Calculated properties

rVV10 run on Bi1 I4 Sb3 Te4 (space group P3m1) finished: bulk elastic modulus = 25 GPa
PBEsol+SOC run on Co1 Si2 W1 Zr1 (space group I-4m2) finished: electronic density of states near the Fermi level (within about 0.2 eV) = 0.878 states/eV per atom, highest spin magnetic moment among all atomic sites = 0.928 μB, largest absolute orbital contribution to an atom's magnetic moment = 0.039 μB
DFT-PBEsol run on Bi4 O7 (space group P-1), biaxially strained by +1% in the (001) plane (remark: doubtful) finished: one-third of the trace of the high-frequency dielectric tensor = 7.157, long-wavelength refractive index n∞ averaged over polarisation directions = 2.675
DFT-r2SCAN run on Ba2 Hf1 S2 Se2 (space group I4/mmm), biaxially strained by +1.2% in the (001) plane finished: theoretical band gap Eg = 1.01 eV
DFT-HSE06 run on CaAlSi (space group Imma) finished: electronic density of states near the Fermi level (within about 0.2 eV) = 0.316 states/eV per atom
DFT-r2SCAN run on Br2 Cl1 Cu2 Hg1 I1 (space group P1) finished: formation enthalpy = -0.54 eV per atom
MACE-MPA-0 (machine-learned potential) run on Ga1 Rh3 (space group Pm-3m) finished: Hill-averaged shear modulus GH = 79.15 GPa, E_Hill = 212.5 GPa, single-crystal elastic constant C11 = 282.5 GPa, single-crystal elastic constant C12 = 196.0 GPa, single-crystal elastic constant C44 = 118.5 GPa, Poisson's ratio (Voigt–Reuss–Hill average) = 0.343
PET-MAD-S 1.6+D3(BJ) (machine-learned potential) run on ordered AlP0.25As0.75 (space group P-4m2) finished: Hill-averaged shear modulus GH = 41.85 GPa, E_Hill = 105.3 GPa, single-crystal elastic constant C11 = 137.1 GPa, single-crystal elastic constant C12 = 26.51 GPa, single-crystal elastic constant C13 = 54.15 GPa, single-crystal elastic constant C33 = 109.3 GPa